Compound & Symmetry & Functional & Density of states within about 0.4 eV of the Fermi energy [states/eV per atom] \\
\hline
NbWRe$_2$Te$_8$ & Pmm2, orthorhombic & MS0 & 0.491 \\